DFT results

crystal, space group, case, functional, remark, result
HfMnIrRh, F-43m, "(110) surface, 4.4 Å film", GGA-PBEsol, -, surface energy σ 2.06 J/m2
In2CuAu3Sn3(11-20) surface, P3m1, 4.6 Å thick film, GGA-PBEsol, doubtful, DOS near E_F (about ±0.2 eV) 0.438 states/eV per atom
Sc6MoAs2(10-10) surface, P-62m, 12.6 Å thick film, r2SCAN+SOC, -, work function Φ 2.80 eV
Ca2Zn4Ga3Si, P-4m2, "In_Zn center (site 3 of 3), substitution level 1/12", LDA, doubtful: it includes the strain energy of another functional's geometry, energy of substitution 0.40 eV